compound & space group & system & method & remark & E_ads per O atom (vs. ½ O2, negative = exothermic, ZPE excluded) [eV] \\
\hline
tungsten monocarbide & P-6m2 & suspended (0001)-oriented film, 0.71 nm in thickness,, 5 atomic layers, both faces W-terminated, with 6.8 O atoms/nm² adsorbed in an ordered layer on the top face & r2SCAN & not checked against measurements & -4.79 \\